Relaxed structures from a DFT study of the reaction RuCl2(CO)3* → RuCl2(CO)2* + CO* on Ru/Si-terminated CsCl-type RuSi(110) precovered with 6.2 CH3 per nm²

They can include metastable forms and reference structures, such as a clean host or a free molecule. Learned potentials proposed many of the starting structures, and made any amorphous part.

A slab (C6H18Ru32Si32), relaxed in rev-vdW-DF2 with the first 32 atoms held:
88
Lattice="10.1525 0 0 -3.3842 9.5719 0 0 0 25" pbc="T T F"
Ru 0.846 1.196 6
Si 3.384 1.196 6
Ru 5.922 1.196 6
Si 8.46 1.196 6
Si 0 3.59 6
Ru 2.538 3.59 6
Si 5.076 3.59 6
Ru 7.614 3.59 6
Ru -0.846 5.982 6
Si 1.692 5.982 6
Ru 4.23 5.982 6
Si 6.768 5.982 6
Si -1.692 8.375 6
Ru 0.846 8.375 6
Si 3.384 8.375 6
Ru 5.922 8.375 6
Si 0 0 8.072
Ru 2.538 0 8.072
Si 5.076 0 8.072
Ru 7.614 0 8.072
Ru -0.846 2.393 8.072
Si 1.692 2.393 8.072
Ru 4.23 2.393 8.072
Si 6.768 2.393 8.072
Si -1.692 4.786 8.072
Ru 0.846 4.786 8.072
Si 3.384 4.786 8.072
Ru 5.922 4.786 8.072
Ru -2.538 7.179 8.072
Si 0 7.179 8.072
Ru 2.538 7.179 8.072
Si 5.076 7.179 8.072
Ru 5.918 1.191 9.993
Ru 7.643 3.63 10.039
Ru 0.825 8.346 10.031
Ru 0.842 1.199 10.062
Ru 2.577 3.607 10.091
Ru -0.847 5.981 10.078
Ru 4.234 5.979 10.062
Ru 5.926 8.418 10.092
Si 3.398 1.186 10.205
Si 8.419 1.212 10.169
Si 0.017 3.566 10.182
Si 5.104 3.556 10.169
Si 1.679 5.985 10.157
Si 6.741 5.99 10.182
Si -1.685 8.364 10.157
Si 3.369 8.385 10.205
Ru 7.508 0.079 12.131
Ru 4.339 2.32 12.131
Ru 9.231 2.378 12.119
Ru 5.934 4.709 12.12
Ru 0.84 4.76 12.101
Ru 2.54 7.168 12.105
Ru 7.593 7.165 12.1
Ru -0.857 9.57 12.105
Si 8.415 4.721 12.203
Si 3.298 4.828 12.238
Si 0.01 7.193 12.236
Si -3.316 9.505 12.238
Si 1.692 2.382 12.682
Si 5.067 7.175 12.68
Si 5.099 0.033 12.884
Si 6.771 2.396 12.882
C 9.267 0.592 13.834
C 4.238 4.149 13.833
H 8.216 0.227 14.043
H 4.244 3.037 14.043
H 9.247 1.691 14.083
H 5.282 4.496 14.082
H 9.874 0.14 14.635
C 1.745 2.409 14.635
H 3.611 4.572 14.635
C 5.077 7.234 14.634
C 6.912 2.59 14.813
C 1.479 9.281 14.771
H 2.67 1.957 15.02
H 1.67 3.446 14.998
H 7.546 3.463 15.036
H 6.082 7.502 14.996
H 4.348 7.962 15.019
H 1.88 8.291 15.044
H 0.407 9.283 15.028
H 0.903 1.855 15.066
H 4.828 6.258 15.066
H 7.365 1.712 15.295
H 5.937 2.751 15.295
H 5.371 0.475 15.377
